Task: estimate the r²SCAN+U result for Sr(VO)2(AsO4)2 in P212121, #19.
Answer: calculated minimum direct band gap 1.41 eV

Q: What does r²SCAN give for LaScAl2 in P4/mmm, #123?
A: The reflectivity at 450 nm is 61 %, the reflectivity at 550 nm is 57 %, the reflectivity at 633 nm is 62 % and the reflectivity at 650 nm is 61 %.

Task: estimate the r²SCAN+rVV10 result for Cu2MoSe4 in I-42m, #121.
Answer: B/G 1.52, P-wave velocity VP 3.20 km s⁻¹, transverse sound velocity 1.89 km s⁻¹, average sound speed v_avg 2.10 km s⁻¹, θD 219 K and minimum lattice contribution to the thermal conductivity 0.48 W m⁻¹ K⁻¹

Task: estimate the r²SCAN result for SrCaCu3 in Cmcm, #63.
Answer: strontium 4d density of states at the Fermi energy per eV per strontium atom 0.44, calcium 3d density of states at the Fermi energy per eV per calcium atom 0.44 and copper 3d density of states at the Fermi energy per eV per copper atom 0.061